Calculated properties

With PET-MAD-S 1.6 (machine-learned potential), we obtain for InScAg2Br6 (R3) a bulk elastic modulus of 27 GPa.